At the PBEsol on HSE06 geometries level, the Ba–Nb complex (BaHf–NbHf) in monoclinic HfO2 (space group P21/c, #14) (charge 0, spin 1/2, about C1 symmetry, nucleus: Ba with 8 O at 2.41 to 3.27 Å, part of the defect, 4.42 Å from the atom with the most spin) (remark: this charge is never the stable one; the isotropic part lacks core polarization) shows an isotropic ¹³⁷Ba hyperfine coupling a of 76.2 MHz and an axial ¹³⁷Ba hyperfine coupling b (A∥ = a + 2b) of 33.0 MHz.